First-principles data

LiCuCl2 in P3m1; DFT-PBE (remark: without LO-TO splitting); ω_max(Γ): 328 cm-1
MnFeGe₂ in No. 4; PET-OMat-S (machine-learned potential) (remark: without LO-TO splitting); ω_max(Γ): 301 cm-1
CdCuSe₂ in No. 160; MACE-MPA-0 (machine-learned potential) (remark: without LO-TO splitting); ω_max(Γ): 171 cm-1
Fe2RhCo in P4/mmm; DFT-PBEsol (remark: without LO-TO splitting); ω_max(Γ): 273 cm-1
Cd₃SSeTe in No. 44; DFT-PBE (remark: without LO-TO splitting); ω_max(Γ): 232 cm-1
Li₂VAlO₄ in No. 59; PET-OMat-S (machine-learned potential) (remark: without LO-TO splitting); ω_max(Γ): 732 cm-1
Ag2CuAl in P3m1; DFT-PBEsol (remark: without LO-TO splitting); ω_max(Γ): 309 cm-1
PtNi6 in C2/m; PET-OMat-S (machine-learned potential) (remark: without LO-TO splitting); ω_max(Γ): 271 cm-1